Simulation summary

r2SCAN+rVV10 predicts that Mo$_{3}$WCu$_{8}$Te$_{16}$ (P$\bar{4}$m2) has a compression modulus of 27 GPa.
r2SCAN predicts that Ta$_{2}$Zr$_{2}$C$_{3}$N (R$\bar{3}$m) has a shear modulus of elasticity of 199 GPa and a modulus of elasticity of 486 GPa.
r2SCAN gives the (0 1 0) surface plane of Ga$_{23}$Si$_{2}$As$_{12}$P$_{11}$ (Cm) a specific surface energy of 0.8 J/m².
r2SCAN predicts that Mo$_{2}$V$_{4}$C$_{5}$ (C2/m) has a D$_{calc}$ of 6.69 g cm⁻³, an E$_{compound}$ − E$_{competing}$ phases of 56 meV per atom, an atomization energy per atom of 6.62 eV per atom and an electronic DOS g(E$_{F}$) of 0.52 per eV per atom.
r2SCAN+rVV10 gives Cd$_{3}$MgSb$_{8}$Si$_{2}$Br$_{16}$ (P3m1) a volume per atom of 33 Å3/atom.
r2SCAN gives the (0 0 1) surface plane of Hf$_{5}$Y$_{4}$N$_{10}$ (C2/m) a specific surface energy of 1.3 J/m².
r2SCAN gives Mg12GeAs3N4 (Im-3m) a compression modulus of 93 GPa.
r2SCAN+rVV10 predicts that W$_{10}$S$_{19}$ (Pmc2$_{1}$) has an E$_{form}$ of -0.9 eV per atom.
HSE06 predicts that NdAc7O8Te4 (P21/m) (remark: 4f levels left out) has a computed E$_{gap}$ with SO coupling of 2.59 eV.
r2SCAN gives Lu3Si2 (P4/mbm) a shear modulus of elasticity of 57 GPa and a modulus of elasticity of 140 GPa.
r2SCAN gives Al$_{7}$MgAg$_{8}$O$_{16}$ (C2/m) an E$_{form}$ of -2.1 eV per atom.
r2SCAN+rVV10 predicts that SiOSe$_{3}$ (P3$_{1}$) has a compression modulus of 11 GPa.
r2SCAN predicts that the (0 0 1) surface plane of Cr$_{3}$Si$_{4}$ (I4/mmm) (treated as non-magnetic) has a specific surface energy of 2.5 J/m².
the study of adsorption in HSE06+D4 (starting from r2SCAN's structures) gives the (1 1 2) surface plane of tetrapalladium sulfide (Pd$_{4}$S) (P$\bar{4}$2$_{1}$c) a H adsorption energy (HSE06+D4) of -0.77 eV.
r2SCAN predicts that RbV4O10 (Immm) has a volume per atom of 21 Å3/atom.
r2SCAN gives MnKAs$_{4}$ (C2) a D$_{calc}$ of 3.74 g cm⁻³, an E$_{compound}$ − E$_{competing}$ phases of 178 meV per atom and an atomization energy per atom of 2.82 eV per atom.